Compound, Symmetry, System, Method, Remark, Result, lab value
Ni2VGe, P63/mmc, "double counting: fixed, bands: pbesol, kelvin: 600", "PBEsol+DMFT at 600 K with a fixed double counting, paramagnetic", -, "energy gap from paramagnetic DMFT 0.0 eV; m*/m_DFT from DMFT 1.47; electronic specific heat coefficient γ per formula unit from dynamical mean-field theory 13.1 mJ/(mol K²); maximum persistent local moment μ_loc (one Cartesian component, paramagnetic DMFT) 0.56 μ_B; max. local √⟨m_z²⟩ (DMFT) 2.04 μ_B", -
Bi2NbO5, P2, -, r²SCAN+rVV10, -, ΔHf -1.93 eV/atom, -
Fe3CoAl4, Cmmm, (401) surface, DFT-r2SCAN, -, surface energy σ 2.00 J m-2, -
K2Nb3Br9, C2/m, -, HSEsol, -, ΔHf -1.34 eV/atom, -
SrTiO, C2/m, -, DFT-r2SCAN, -, mass density 4.83 g cm⁻³; energy above the convex hull of competing phases 78 meV per atom; cohesion energy 5.03 eV/atom; electronic DOS g(EF) 0.25 per eV per atom, -
TiNb2O5, P1, -, r²SCAN+U, -, ΔHf -2.90 eV/atom, -
RuXeF7, P21/c, -, r²SCAN+rVV10, -, ΔHf -1.53 eV/atom, -
Nb2FeC, P63/mmc, -, DFT-r2SCAN, -, mean atomic volume 13.9 Å³/atom, -
HfWRu, P3m1, -, DFT-r2SCAN, -, net spin moment 0.00 μB per atom, -
Pb3(AsO4)2, C2/c, -, r²SCANh, -, ΔHf -1.44 eV/atom, "Pb3(AsO4)2 (phase not stated): formation enthalpy -1780.2 kJ/mol (single crystal, 298.15 K)"
CoPd2Te2, Ibam, "double counting: fixed, bands: pbesol, kelvin: 600", "PBEsol+DMFT at 600 K with a fixed double counting, paramagnetic", -, "energy gap from paramagnetic DMFT 0.0 eV; m*/m_DFT from DMFT 1.24; electronic specific heat coefficient γ per formula unit from dynamical mean-field theory 5.2 mJ/(mol K²); maximum persistent local moment μ_loc (one Cartesian component, paramagnetic DMFT) 0.17 μ_B; max. local √⟨m_z²⟩ (DMFT) 1.40 μ_B", -
Cu3H2Si4CO14, P-1, -, r²SCAN+U+rVV10, the magnetic order is undecided, max. atomic moment 0.76 μ_B; μ0M 0.04 T; magnetic energy difference ΔE = E_other − EFM (lowest-energy other order) -4 meV per magnetic atom, -